Relaxed structures from a DFT study of the reaction SH* → S* + H* (decomposition of an adsorbed fragment; the group's H moves to a surface Si atom that is two bonds from its site) at the two atoms of one dimer (Si-SH and Si-H) on otherwise clean Si0.5Ge0.5(001)-2×1, strained to the lattice of Si (−2.0%)

They can include metastable forms and reference structures, such as a clean host or a free molecule. Learned potentials proposed many of the starting structures, and made any amorphous part.

A slab (Ge55H34SSi57), relaxed in r2SCAN+rVV10 with the first 64 atoms held:
147
Lattice="15.3748 0 0 0 15.3748 0 0 0 25" pbc="T T F"
H 1.922 0.803 6.033
H 5.766 0.766 6
H 9.609 0.803 6.033
H 13.453 0.766 6
H 1.922 3.04 6.033
H 9.609 3.04 6.033
H 5.766 3.078 6
H 13.453 3.078 6
H 1.922 4.647 6.033
H 5.766 4.647 6.033
H 9.609 4.61 6
H 13.453 4.61 6
H 1.922 6.884 6.033
H 5.766 6.884 6.033
H 9.609 6.921 6
H 13.453 6.921 6
H 1.922 8.453 6
H 5.766 8.453 6
H 9.609 8.453 6
H 13.453 8.491 6.033
H 13.453 10.728 6.033
H 1.922 10.765 6
H 5.766 10.765 6
H 9.609 10.765 6
H 1.922 12.335 6.033
H 5.766 12.335 6.033
H 9.609 12.297 6
H 13.453 12.335 6.033
H 1.922 14.571 6.033
H 5.766 14.571 6.033
H 9.609 14.609 6
H 13.453 14.571 6.033
Si 1.922 1.922 7.018
Ge 5.766 1.922 7.018
Si 9.609 1.922 7.018
Ge 13.453 1.922 7.018
Si 1.922 5.766 7.018
Si 5.766 5.766 7.018
Ge 9.609 5.766 7.018
Ge 13.453 5.766 7.018
Ge 1.922 9.609 7.018
Ge 5.766 9.609 7.018
Ge 9.609 9.609 7.018
Si 13.453 9.609 7.018
Si 1.922 13.453 7.018
Si 5.766 13.453 7.018
Ge 9.609 13.453 7.018
Si 13.453 13.453 7.018
Si 0 1.922 8.424
Ge 3.844 1.922 8.424
Si 7.687 1.922 8.424
Ge 11.531 1.922 8.424
Ge 0 5.766 8.424
Si 3.844 5.766 8.424
Ge 7.687 5.766 8.424
Ge 11.531 5.766 8.424
Ge 0 9.609 8.424
Si 3.844 9.609 8.424
Si 7.687 9.609 8.424
Si 11.531 9.609 8.424
Ge 0 13.453 8.424
Ge 3.844 13.453 8.424
Si 7.687 13.453 8.424
Si 11.531 13.453 8.424
Si 7.694 0.002 9.778
Si 15.345 0.028 9.807
Ge 7.631 3.818 9.842
Si 11.563 3.84 9.827
Ge 15.293 3.813 9.839
Si 3.853 3.87 9.788
Si 0.018 7.688 9.82
Ge 3.885 7.69 9.816
Ge 7.7 7.712 9.844
Ge 11.582 7.717 9.845
Ge 3.843 11.502 9.838
Si 7.671 11.529 9.789
Si 11.525 11.531 9.776
Si 15.338 11.532 9.821
Ge 3.874 0 9.868
Ge 11.581 15.344 9.863
Si 1.887 0.032 11.122
Ge 1.925 3.814 11.144
Si 1.93 7.724 11.127
Si 1.869 11.512 11.134
Si 9.6 11.526 11.105
Si 9.586 15.36 11.139
Ge 9.624 3.796 11.17
Si 9.645 7.712 11.173
Si 13.511 -0.001 11.306
Si 13.398 3.814 11.301
Ge 5.689 3.852 11.324
Ge 13.531 7.708 11.318
Ge 5.785 11.521 11.309
Ge 13.418 11.546 11.27
Ge 5.837 15.372 11.312
Ge 5.791 7.702 11.352
Si 1.925 1.886 12.512
Si 9.59 1.857 12.529
Ge 1.924 5.8 12.515
Ge 9.605 5.777 12.537
Si 1.907 9.618 12.479
Si 9.572 9.628 12.472
Si 9.575 13.441 12.454
Ge 1.899 13.47 12.479
Si 13.43 1.913 12.691
Si 13.505 9.637 12.734
Si 13.479 13.47 12.718
Ge 5.713 1.918 12.806
Ge 13.518 5.729 12.767
Ge 5.795 5.769 12.832
Ge 5.78 9.625 12.849
Ge 5.775 13.447 12.812
Ge 0.042 2.045 14.028
Si 3.686 9.511 14.045
Ge 11.465 9.571 13.989
Si 0.106 9.712 14.019
Si 0.049 13.284 14.042
Ge 11.446 13.626 14
Si 3.679 1.776 14.074
Ge 11.455 1.829 14.054
Ge 7.767 2.01 14.138
Si 0.124 5.641 14.123
Ge 11.503 5.805 14.138
Si 7.857 9.701 14.073
Si 7.83 13.325 14.058
Si 3.723 13.61 14.079
Ge 7.825 5.711 14.183
Ge 3.762 5.936 14.169
Si 0.965 7.695 14.81
Ge 2.813 11.564 14.848
Si 8.696 15.335 14.833
Ge 2.82 3.838 14.911
Si 10.508 3.821 14.882
Ge 10.489 11.59 14.874
Ge 0.91 15.324 14.9
Si 10.777 7.731 15.329
Si 8.385 7.756 15.297
Si 0.513 11.5 15.535
Si 0.52 3.837 15.607
Si 3.168 7.792 15.6
Si 8.21 11.527 15.57
Ge 3.286 0 15.719
Ge 10.975 0.006 15.713
Ge 8.269 3.833 15.802
H 11.348 7.801 16.704
H 6.455 7.823 17.096
S 7.776 7.817 17.363

A slab (Ge55H34SSi57), relaxed in r2SCAN+rVV10 with the first 64 atoms held:
147
Lattice="15.3748 0 0 0 15.3748 0 0 0 25" pbc="T T F"
H 1.922 0.803 6.033
H 5.766 0.766 6
H 9.609 0.803 6.033
H 13.453 0.766 6
H 1.922 3.04 6.033
H 9.609 3.04 6.033
H 5.766 3.078 6
H 13.453 3.078 6
H 1.922 4.647 6.033
H 5.766 4.647 6.033
H 9.609 4.61 6
H 13.453 4.61 6
H 1.922 6.884 6.033
H 5.766 6.884 6.033
H 9.609 6.921 6
H 13.453 6.921 6
H 1.922 8.453 6
H 5.766 8.453 6
H 9.609 8.453 6
H 13.453 8.491 6.033
H 13.453 10.728 6.033
H 1.922 10.765 6
H 5.766 10.765 6
H 9.609 10.765 6
H 1.922 12.335 6.033
H 5.766 12.335 6.033
H 9.609 12.297 6
H 13.453 12.335 6.033
H 1.922 14.571 6.033
H 5.766 14.571 6.033
H 9.609 14.609 6
H 13.453 14.571 6.033
Si 1.922 1.922 7.018
Ge 5.766 1.922 7.018
Si 9.609 1.922 7.018
Ge 13.453 1.922 7.018
Si 1.922 5.766 7.018
Si 5.766 5.766 7.018
Ge 9.609 5.766 7.018
Ge 13.453 5.766 7.018
Ge 1.922 9.609 7.018
Ge 5.766 9.609 7.018
Ge 9.609 9.609 7.018
Si 13.453 9.609 7.018
Si 1.922 13.453 7.018
Si 5.766 13.453 7.018
Ge 9.609 13.453 7.018
Si 13.453 13.453 7.018
Si 0 1.922 8.424
Ge 3.844 1.922 8.424
Si 7.687 1.922 8.424
Ge 11.531 1.922 8.424
Ge 0 5.766 8.424
Si 3.844 5.766 8.424
Ge 7.687 5.766 8.424
Ge 11.531 5.766 8.424
Ge 0 9.609 8.424
Si 3.844 9.609 8.424
Si 7.687 9.609 8.424
Si 11.531 9.609 8.424
Ge 0 13.453 8.424
Ge 3.844 13.453 8.424
Si 7.687 13.453 8.424
Si 11.531 13.453 8.424
Si 7.666 0 9.79
Si 15.318 0.029 9.814
Ge 7.677 3.816 9.835
Si 11.602 3.845 9.831
Ge 15.33 3.815 9.845
Si 3.893 3.867 9.787
Ge 3.825 7.688 9.818
Ge 7.659 7.714 9.842
Ge 11.545 7.718 9.841
Si 15.343 7.686 9.825
Ge 3.879 11.504 9.834
Si 7.702 11.527 9.772
Si 11.561 11.532 9.779
Si 15.366 11.533 9.815
Ge 11.545 15.342 9.863
Ge 3.833 15.373 9.873
Si 1.848 0.029 11.148
Ge 1.979 3.813 11.144
Si 1.868 7.715 11.143
Si 1.907 11.512 11.118
Si 9.625 11.523 11.087
Ge 9.665 3.808 11.172
Si 9.597 7.724 11.162
Si 9.554 15.348 11.157
Si 13.466 0.007 11.301
Ge 5.749 3.838 11.313
Si 13.443 3.832 11.312
Ge 5.733 7.698 11.336
Ge 13.476 7.712 11.325
Ge 5.839 11.528 11.29
Ge 13.469 11.544 11.275
Ge 5.789 15.366 11.319
Si 1.923 1.896 12.524
Si 9.599 1.866 12.525
Ge 1.918 5.787 12.537
Ge 9.663 5.798 12.525
Si 1.906 9.63 12.467
Si 9.646 9.637 12.46
Ge 1.907 13.447 12.493
Si 9.592 13.41 12.463
Si 13.442 1.922 12.688
Si 13.481 9.64 12.746
Si 13.498 13.482 12.707
Ge 5.721 1.918 12.815
Ge 13.479 5.743 12.79
Ge 5.751 5.764 12.807
Ge 5.751 9.626 12.811
Ge 5.795 13.434 12.815
Ge 0.042 1.868 14.042
Si 0.099 9.547 13.999
Si 7.843 9.626 14
Si 3.675 9.707 14.035
Ge 11.455 9.681 14.027
Ge 11.472 13.322 13.987
Ge 7.79 1.775 14.122
Si 3.688 1.997 14.083
Ge 11.474 2.059 14.063
Ge 7.794 5.85 14.132
Si 0.092 5.91 14.12
Si 3.745 13.276 14.079
Si 7.842 13.544 14.079
Si 0.048 13.57 14.071
Ge 3.761 5.633 14.221
Ge 11.456 5.718 14.159
Si 2.799 7.697 14.812
Si 0.948 11.564 14.78
Si 8.787 11.576 14.831
Si 0.953 3.893 14.852
Ge 2.853 15.31 14.883
Ge 10.553 15.362 14.874
Ge 8.783 3.814 14.987
Si 10.905 7.739 15.29
Si 8.517 7.798 15.317
Si 0.575 7.767 15.515
Si 8.268 15.301 15.618
Si 11.077 3.847 15.652
Ge 3.221 11.488 15.665
Ge 11.059 11.525 15.685
Ge 0.474 15.372 15.691
Ge 3.212 3.741 15.755
H 11.399 7.816 16.697
H 6.549 7.956 17.086
S 7.864 7.896 17.366

A slab (Ge55H34SSi57), relaxed in r2SCAN+rVV10 with the first 64 atoms held:
147
Lattice="15.3748 0 0 0 15.3748 0 0 0 25" pbc="T T F"
H 1.922 0.803 6.033
H 5.766 0.766 6
H 9.609 0.803 6.033
H 13.453 0.766 6
H 1.922 3.04 6.033
H 9.609 3.04 6.033
H 5.766 3.078 6
H 13.453 3.078 6
H 1.922 4.647 6.033
H 5.766 4.647 6.033
H 9.609 4.61 6
H 13.453 4.61 6
H 1.922 6.884 6.033
H 5.766 6.884 6.033
H 9.609 6.921 6
H 13.453 6.921 6
H 1.922 8.453 6
H 5.766 8.453 6
H 9.609 8.453 6
H 13.453 8.491 6.033
H 13.453 10.728 6.033
H 1.922 10.765 6
H 5.766 10.765 6
H 9.609 10.765 6
H 1.922 12.335 6.033
H 5.766 12.335 6.033
H 9.609 12.297 6
H 13.453 12.335 6.033
H 1.922 14.571 6.033
H 5.766 14.571 6.033
H 9.609 14.609 6
H 13.453 14.571 6.033
Si 1.922 1.922 7.018
Ge 5.766 1.922 7.018
Si 9.609 1.922 7.018
Ge 13.453 1.922 7.018
Si 1.922 5.766 7.018
Si 5.766 5.766 7.018
Ge 9.609 5.766 7.018
Ge 13.453 5.766 7.018
Ge 1.922 9.609 7.018
Ge 5.766 9.609 7.018
Ge 9.609 9.609 7.018
Si 13.453 9.609 7.018
Si 1.922 13.453 7.018
Si 5.766 13.453 7.018
Ge 9.609 13.453 7.018
Si 13.453 13.453 7.018
Si 0 1.922 8.424
Ge 3.844 1.922 8.424
Si 7.687 1.922 8.424
Ge 11.531 1.922 8.424
Ge 0 5.766 8.424
Si 3.844 5.766 8.424
Ge 7.687 5.766 8.424
Ge 11.531 5.766 8.424
Ge 0 9.609 8.424
Si 3.844 9.609 8.424
Si 7.687 9.609 8.424
Si 11.531 9.609 8.424
Ge 0 13.453 8.424
Ge 3.844 13.453 8.424
Si 7.687 13.453 8.424
Si 11.531 13.453 8.424
Si 7.685 0.001 9.783
Si 15.333 0.029 9.813
Ge 7.654 3.816 9.844
Si 11.584 3.843 9.828
Ge 15.301 3.813 9.838
Si 3.862 3.869 9.794
Ge 3.861 7.69 9.806
Ge 7.687 7.716 9.834
Ge 11.573 7.717 9.85
Si 15.37 7.687 9.826
Ge 3.851 11.504 9.843
Si 7.682 11.528 9.782
Si 11.543 11.53 9.773
Si 15.348 11.531 9.815
Ge 3.862 0.001 9.863
Ge 11.562 15.34 9.872
Si 1.879 0.036 11.122
Ge 1.931 3.819 11.147
Si 1.913 7.724 11.123
Si 1.875 11.513 11.135
Si 9.612 11.522 11.089
Ge 9.65 3.807 11.172
Si 9.62 7.722 11.163
Si 9.566 15.346 11.16
Ge 5.818 -0.001 11.308
Ge 5.714 3.841 11.324
Si 13.418 3.824 11.309
Ge 5.769 7.704 11.322
Ge 13.514 7.703 11.342
Ge 5.806 11.535 11.307
Ge 13.442 11.531 11.265
Si 13.492 15.371 11.315
Si 1.927 1.889 12.512
Si 9.597 1.865 12.527
Ge 1.92 5.807 12.516
Ge 9.671 5.797 12.526
Si 1.907 9.616 12.475
Si 9.649 9.636 12.461
Si 9.586 13.408 12.465
Ge 1.904 13.473 12.479
Si 13.438 1.914 12.694
Si 13.49 13.46 12.709
Ge 5.716 1.917 12.818
Ge 13.492 5.725 12.801
Ge 5.763 5.779 12.803
Ge 5.754 9.622 12.817
Si 13.485 9.638 12.754
Ge 5.783 13.453 12.821
Ge 0.048 2.046 14.031
Si 3.681 9.503 14.046
Si 7.847 9.621 13.999
Si 0.105 9.706 14.011
Ge 11.455 9.682 14.032
Si 0.054 13.28 14.041
Ge 11.465 13.311 13.99
Si 3.679 1.77 14.074
Ge 7.786 1.773 14.123
Ge 11.47 2.058 14.068
Si 0.119 5.642 14.124
Ge 7.802 5.855 14.129
Si 7.833 13.549 14.08
Si 3.728 13.617 14.079
Ge 11.462 5.711 14.164
Ge 3.753 5.941 14.172
Si 0.964 7.693 14.815
Ge 2.823 11.566 14.843
Si 8.773 11.578 14.833
Ge 2.826 3.832 14.911
Ge 0.91 15.321 14.902
Ge 10.555 15.357 14.874
Ge 8.773 3.814 14.989
Si 10.91 7.736 15.294
Si 8.52 7.798 15.322
Si 0.526 11.493 15.524
Si 0.531 3.84 15.606
Si 3.173 7.792 15.61
Si 8.271 15.301 15.62
Si 11.068 3.843 15.658
Ge 11.045 11.522 15.692
Ge 3.289 15.373 15.723
H 11.41 7.814 16.698
H 6.52 7.918 17.05
S 7.833 7.888 17.358

A slab (Ge55H34SSi57), relaxed in r2SCAN+rVV10 with the first 64 atoms held:
147
Lattice="15.3748 0 0 0 15.3748 0 0 0 25" pbc="T T F"
H 1.922 0.803 6.033
H 5.766 0.766 6
H 9.609 0.803 6.033
H 13.453 0.766 6
H 1.922 3.04 6.033
H 9.609 3.04 6.033
H 5.766 3.078 6
H 13.453 3.078 6
H 1.922 4.647 6.033
H 5.766 4.647 6.033
H 9.609 4.61 6
H 13.453 4.61 6
H 1.922 6.884 6.033
H 5.766 6.884 6.033
H 9.609 6.921 6
H 13.453 6.921 6
H 1.922 8.453 6
H 5.766 8.453 6
H 9.609 8.453 6
H 13.453 8.491 6.033
H 13.453 10.728 6.033
H 1.922 10.765 6
H 5.766 10.765 6
H 9.609 10.765 6
H 1.922 12.335 6.033
H 5.766 12.335 6.033
H 9.609 12.297 6
H 13.453 12.335 6.033
H 1.922 14.571 6.033
H 5.766 14.571 6.033
H 9.609 14.609 6
H 13.453 14.571 6.033
Si 1.922 1.922 7.018
Ge 5.766 1.922 7.018
Si 9.609 1.922 7.018
Ge 13.453 1.922 7.018
Si 1.922 5.766 7.018
Si 5.766 5.766 7.018
Ge 9.609 5.766 7.018
Ge 13.453 5.766 7.018
Ge 1.922 9.609 7.018
Ge 5.766 9.609 7.018
Ge 9.609 9.609 7.018
Si 13.453 9.609 7.018
Si 1.922 13.453 7.018
Si 5.766 13.453 7.018
Ge 9.609 13.453 7.018
Si 13.453 13.453 7.018
Si 0 1.922 8.424
Ge 3.844 1.922 8.424
Si 7.687 1.922 8.424
Ge 11.531 1.922 8.424
Ge 0 5.766 8.424
Si 3.844 5.766 8.424
Ge 7.687 5.766 8.424
Ge 11.531 5.766 8.424
Ge 0 9.609 8.424
Si 3.844 9.609 8.424
Si 7.687 9.609 8.424
Si 11.531 9.609 8.424
Ge 0 13.453 8.424
Ge 3.844 13.453 8.424
Si 7.687 13.453 8.424
Si 11.531 13.453 8.424
Si 7.674 0.002 9.783
Si 15.322 0.027 9.811
Ge 7.658 3.817 9.836
Si 11.583 3.842 9.834
Ge 15.325 3.815 9.846
Si 3.888 3.868 9.786
Ge 3.844 7.686 9.824
Ge 11.555 7.719 9.838
Si 15.357 7.688 9.82
Ge 3.865 11.503 9.828
Si 7.699 11.527 9.772
Si 11.555 11.533 9.781
Si 15.352 11.535 9.821
Ge 3.833 -0.001 9.875
Ge 7.673 7.711 9.851
Ge 11.557 15.343 9.859
Si 1.848 0.026 11.15
Ge 1.975 3.815 11.144
Si 1.88 7.716 11.14
Si 1.898 11.511 11.117
Si 9.62 11.524 11.093
Si 9.564 15.355 11.143
Ge 9.64 3.796 11.176
Si 9.621 7.715 11.172
Ge 5.8 0.002 11.309
Si 13.478 0.001 11.301
Ge 5.732 3.849 11.32
Si 13.428 3.823 11.305
Ge 13.49 7.727 11.313
Ge 5.826 11.514 11.274
Ge 13.454 11.557 11.291
Ge 5.751 7.684 11.355
Si 9.643 13.428 12.448
Si 1.924 1.896 12.523
Si 9.599 1.854 12.536
Ge 1.925 5.79 12.537
Ge 9.601 5.782 12.537
Si 1.906 9.628 12.464
Si 9.647 9.635 12.47
Ge 1.898 13.443 12.497
Si 13.438 1.92 12.683
Si 13.462 13.492 12.734
Ge 5.726 1.916 12.811
Ge 13.508 5.748 12.755
Ge 5.788 5.756 12.845
Ge 5.755 9.628 12.814
Si 13.481 9.644 12.751
Ge 5.759 13.43 12.776
Ge 0.039 1.87 14.035
Si 0.103 9.554 13.996
Si 7.843 9.613 14.014
Si 3.674 9.702 14.032
Ge 11.456 9.691 14.04
Si 7.815 13.439 14.018
Ge 11.43 13.486 14.034
Ge 11.472 1.824 14.056
Si 3.691 1.995 14.079
Ge 11.503 5.821 14.128
Si 0.098 5.922 14.12
Si 3.736 13.27 14.082
Si 0.034 13.577 14.073
Ge 7.778 2.017 14.153
Ge 3.77 5.629 14.221
Ge 7.829 5.713 14.194
Si 8.79 0.002 14.843
Si 0.949 3.895 14.843
Si 2.802 7.69 14.812
Si 8.865 11.542 14.833
Si 0.942 11.575 14.782
Si 10.535 3.824 14.878
Ge 2.857 15.31 14.883
Si 8.453 7.744 15.308
Si 10.843 7.771 15.308
Si 0.576 7.776 15.519
Ge 0.477 0.003 15.688
Ge 3.206 3.74 15.75
Ge 3.217 11.48 15.665
Ge 11.117 11.583 15.656
Ge 11.054 15.333 15.689
Ge 8.293 3.839 15.805
H 11.372 7.797 16.703
H 6.515 7.799 17.111
S 7.834 7.878 17.368

A slab (Ge55H34SSi57), relaxed in r2SCAN+rVV10 with the first 64 atoms held:
147
Lattice="15.3748 0 0 0 15.3748 0 0 0 25" pbc="T T F"
H 1.922 0.803 6.033
H 5.766 0.766 6
H 9.609 0.803 6.033
H 13.453 0.766 6
H 1.922 3.04 6.033
H 9.609 3.04 6.033
H 5.766 3.078 6
H 13.453 3.078 6
H 1.922 4.647 6.033
H 5.766 4.647 6.033
H 9.609 4.61 6
H 13.453 4.61 6
H 1.922 6.884 6.033
H 5.766 6.884 6.033
H 9.609 6.921 6
H 13.453 6.921 6
H 1.922 8.453 6
H 5.766 8.453 6
H 9.609 8.453 6
H 13.453 8.491 6.033
H 13.453 10.728 6.033
H 1.922 10.765 6
H 5.766 10.765 6
H 9.609 10.765 6
H 1.922 12.335 6.033
H 5.766 12.335 6.033
H 9.609 12.297 6
H 13.453 12.335 6.033
H 1.922 14.571 6.033
H 5.766 14.571 6.033
H 9.609 14.609 6
H 13.453 14.571 6.033
Si 1.922 1.922 7.018
Ge 5.766 1.922 7.018
Si 9.609 1.922 7.018
Ge 13.453 1.922 7.018
Si 1.922 5.766 7.018
Si 5.766 5.766 7.018
Ge 9.609 5.766 7.018
Ge 13.453 5.766 7.018
Ge 1.922 9.609 7.018
Ge 5.766 9.609 7.018
Ge 9.609 9.609 7.018
Si 13.453 9.609 7.018
Si 1.922 13.453 7.018
Si 5.766 13.453 7.018
Ge 9.609 13.453 7.018
Si 13.453 13.453 7.018
Si 0 1.922 8.424
Ge 3.844 1.922 8.424
Si 7.687 1.922 8.424
Ge 11.531 1.922 8.424
Ge 0 5.766 8.424
Si 3.844 5.766 8.424
Ge 7.687 5.766 8.424
Ge 11.531 5.766 8.424
Ge 0 9.609 8.424
Si 3.844 9.609 8.424
Si 7.687 9.609 8.424
Si 11.531 9.609 8.424
Ge 0 13.453 8.424
Ge 3.844 13.453 8.424
Si 7.687 13.453 8.424
Si 11.531 13.453 8.424
Si 7.677 0.001 9.785
Si 15.33 0.028 9.809
Ge 7.652 3.817 9.833
Si 11.581 3.842 9.832
Ge 15.322 3.816 9.848
Si 3.882 3.868 9.782
Ge 3.851 7.688 9.827
Ge 11.554 7.718 9.835
Si 15.363 7.687 9.816
Ge 3.87 11.502 9.831
Si 7.691 11.528 9.779
Si 11.543 11.532 9.783
Si 15.356 11.535 9.822
Ge 7.671 7.71 9.851
Ge 11.564 15.346 9.855
Ge 3.845 15.372 9.878
Si 1.856 0.028 11.147
Ge 1.972 3.816 11.145
Si 1.883 7.717 11.138
Si 1.901 11.513 11.12
Si 9.613 11.526 11.104
Si 9.576 15.359 11.138
Ge 9.637 3.798 11.169
Si 9.623 7.716 11.169
Si 13.484 0.01 11.294
Ge 5.723 3.847 11.313
Si 13.423 3.822 11.305
Ge 13.492 7.716 11.301
Ge 5.819 11.511 11.292
Ge 13.445 11.557 11.28
Ge 5.809 15.362 11.322
Ge 5.754 7.693 11.366
Si 1.92 1.896 12.523
Si 9.591 1.858 12.526
Ge 1.919 5.793 12.536
Ge 9.591 5.781 12.531
Si 1.904 9.627 12.464
Si 9.567 9.63 12.471
Ge 1.902 13.448 12.497
Si 9.58 13.44 12.454
Si 13.434 1.922 12.686
Si 13.501 9.639 12.726
Si 13.485 13.493 12.716
Ge 5.718 1.917 12.802
Ge 13.504 5.747 12.759
Ge 5.78 5.752 12.837
Ge 5.776 9.625 12.844
Ge 5.787 13.425 12.808
Ge 11.457 1.832 14.047
Ge 0.036 1.867 14.035
Si 0.103 9.546 14
Ge 11.464 9.57 13.98
Si 3.676 9.697 14.026
Ge 11.451 13.635 14
Si 3.687 1.991 14.076
Ge 7.769 2.01 14.136
Ge 11.489 5.814 14.126
Si 0.095 5.918 14.121
Si 7.851 9.705 14.072
Si 3.744 13.265 14.081
Si 7.837 13.315 14.057
Si 0.04 13.579 14.074
Ge 3.766 5.627 14.219
Ge 7.817 5.708 14.185
Si 0.946 3.892 14.846
Si 2.798 7.689 14.809
Si 0.94 11.57 14.779
Si 8.691 15.333 14.83
Si 10.512 3.823 14.88
Ge 10.498 11.594 14.87
Ge 2.86 15.303 14.882
Si 10.773 7.735 15.322
Si 8.382 7.758 15.294
Si 0.57 7.769 15.524
Si 8.221 11.524 15.573
Ge 0.478 0.004 15.691
Ge 10.972 0.013 15.708
Ge 3.202 3.737 15.747
Ge 3.21 11.475 15.66
Ge 8.27 3.831 15.801
H 11.342 7.802 16.698
H 6.489 7.911 17.137
S 7.812 7.831 17.372

A slab (Ge55H34SSi57), relaxed in r2SCAN+rVV10 with the first 64 atoms held:
147
Lattice="15.3748 0 0 0 15.3748 0 0 0 25" pbc="T T F"
H 1.922 0.803 6.033
H 5.766 0.766 6
H 9.609 0.803 6.033
H 13.453 0.766 6
H 1.922 3.04 6.033
H 9.609 3.04 6.033
H 5.766 3.078 6
H 13.453 3.078 6
H 1.922 4.647 6.033
H 5.766 4.647 6.033
H 9.609 4.61 6
H 13.453 4.61 6
H 1.922 6.884 6.033
H 5.766 6.884 6.033
H 9.609 6.921 6
H 13.453 6.921 6
H 1.922 8.453 6
H 5.766 8.453 6
H 9.609 8.453 6
H 13.453 8.491 6.033
H 13.453 10.728 6.033
H 1.922 10.765 6
H 5.766 10.765 6
H 9.609 10.765 6
H 1.922 12.335 6.033
H 5.766 12.335 6.033
H 9.609 12.297 6
H 13.453 12.335 6.033
H 1.922 14.571 6.033
H 5.766 14.571 6.033
H 9.609 14.609 6
H 13.453 14.571 6.033
Si 1.922 1.922 7.018
Ge 5.766 1.922 7.018
Si 9.609 1.922 7.018
Ge 13.453 1.922 7.018
Si 1.922 5.766 7.018
Si 5.766 5.766 7.018
Ge 9.609 5.766 7.018
Ge 13.453 5.766 7.018
Ge 1.922 9.609 7.018
Ge 5.766 9.609 7.018
Ge 9.609 9.609 7.018
Si 13.453 9.609 7.018
Si 1.922 13.453 7.018
Si 5.766 13.453 7.018
Ge 9.609 13.453 7.018
Si 13.453 13.453 7.018
Si 0 1.922 8.424
Ge 3.844 1.922 8.424
Si 7.687 1.922 8.424
Ge 11.531 1.922 8.424
Ge 0 5.766 8.424
Si 3.844 5.766 8.424
Ge 7.687 5.766 8.424
Ge 11.531 5.766 8.424
Ge 0 9.609 8.424
Si 3.844 9.609 8.424
Si 7.687 9.609 8.424
Si 11.531 9.609 8.424
Ge 0 13.453 8.424
Ge 3.844 13.453 8.424
Si 7.687 13.453 8.424
Si 11.531 13.453 8.424
Si 7.685 0.002 9.791
Si 15.323 0.026 9.811
Ge 7.664 3.821 9.84
Ge 15.327 3.811 9.835
Si 3.874 3.861 9.773
Si 11.574 3.854 9.846
Ge 3.839 7.687 9.818
Ge 7.678 7.711 9.849
Ge 11.557 7.717 9.843
Si 15.359 7.689 9.815
Ge 3.866 11.504 9.825
Si 7.705 11.525 9.775
Si 11.552 11.529 9.787
Si 15.357 11.537 9.817
Ge 3.842 -0.001 9.879
Ge 11.561 15.344 9.861
Si 1.852 0.027 11.147
Ge 1.97 3.809 11.14
Si 1.88 7.722 11.138
Si 1.901 11.516 11.115
Si 9.619 11.533 11.11
Ge 9.63 3.831 11.22
Si 9.618 7.752 11.185
Si 9.578 15.352 11.158
Ge 5.716 3.806 11.288
Si 13.437 3.804 11.288
Ge 5.751 7.693 11.339
Ge 13.495 7.732 11.309
Ge 5.822 11.531 11.266
Ge 13.462 11.569 11.28
Ge 5.81 15.358 11.316
Si 13.481 15.363 11.302
Si 1.928 1.894 12.525
Si 9.606 1.867 12.542
Ge 1.924 5.79 12.519
Si 1.908 9.633 12.464
Si 9.661 9.638 12.51
Ge 1.9 13.447 12.496
Si 9.635 13.429 12.471
Ge 9.638 5.864 12.612
Si 13.446 1.909 12.676
Ge 13.537 5.727 12.712
Si 13.484 9.659 12.732
Si 13.443 13.489 12.745
Ge 5.734 1.9 12.816
Ge 5.731 5.724 12.766
Ge 5.748 9.636 12.788
Ge 5.793 13.426 12.804
Ge 0.039 1.847 14.04
Si 0.099 9.546 13.989
Si 3.681 9.713 14.027
Si 7.822 9.731 14.003
Ge 11.487 9.771 14.048
Si 7.856 13.33 14.033
Ge 11.488 1.794 14.057
Si 3.696 1.989 14.078
Ge 7.797 1.954 14.148
Ge 11.578 5.801 14.135
Si 0.108 5.899 14.1
Si 3.747 13.268 14.073
Ge 11.419 13.407 14.053
Si 0.03 13.561 14.062
Ge 3.76 5.623 14.201
Ge 7.7 5.56 14.193
Si 0.952 3.872 14.837
Si 2.818 7.696 14.794
Si 0.943 11.563 14.777
Si 10.586 3.8 14.874
Ge 2.862 15.302 14.881
Si 8.779 15.296 14.852
Si 8.21 7.683 14.993
Si 8.581 11.517 15.342
Si 11.44 7.809 15.388
Si 0.588 7.758 15.495
Ge 3.212 3.738 15.744
Ge 3.219 11.486 15.661
Ge 11.055 11.575 15.727
Ge 11.048 15.298 15.672
Ge 0.48 15.353 15.686
Ge 8.34 3.764 15.813
H 12.498 7.836 16.438
S 9.61 7.664 16.578
H 7.785 11.509 16.607
